DFT results

At the HSE06 ΔSCF on r²SCAN geometries level, an In atom (neighbours O at 2.05, 2.10, 2.26 and 2.40 Å; H at 1.76 Å; nearest metal Zn at 3.13 Å; 1.76 Å from the defect) at interstitial H (charge -1; as H on metal; nearest metals In at 1.8 Å, Ga at 2.7 Å, Zn at 2.8 Å, Ga at 3.1 Å and In at 3.3 Å) in underdense amorphous InGaZnO₄ of density 4.75 g/cm³ (remark: not checked against measurements; a learned potential made the glass; usually not the lowest form at this charge; without the cell's charged background, about 0.2 eV higher per unit of positive charge) shows a ΔBE(In 3d) relative to the In mean in the defect-free film of 0.14 eV. At the rev-vdW-DF2 level, the elementary step RuHF₄(ads) + H(ads) → RuF₄(ads) + H₂(ads) on the Al-terminated (100) surface of RuAl (remark: this method puts whole depositions too far uphill) shows a reaction energy for separately adsorbed reactants and products of 0.10 eV. According to optB88-vdW//r²SCAN+rVV10, MoCl5 adsorbed on a full inhibitor layer of butylphosphonic acid (bound by BuPO3H2 → PC4H10O3* + ½ H2; 5.7 per nm²), less one molecule per cell, on bare Ru(0001) (1.57 nm² cell) (remark: not checked against measurements; the adsorbed precursor is ionized, so this holds only at about one per cell; the reference layer relaxed to a lower form) has a molecular E_ads, negative for exothermic adsorption of -1.83 eV. At the DFT-r2SCAN level, a Ga atom (bonded to 4 O; 3.48 Å from the defect) at interstitial H (charge -1; as H on metal; nearest metals In at 1.8 Å, In at 2.2 Å, Ga at 2.3 Å, In at 2.6 Å and Ga at 3.5 Å) in amorphous indium gallium oxide with an atomic In:Ga ratio of 2:1 (remark: such values missed their lab check; a learned potential made the glass; usually not the lowest form at this charge) shows a NQCC C_Q for Ga-71 of 16.6 MHz and a η_Q of 0.83.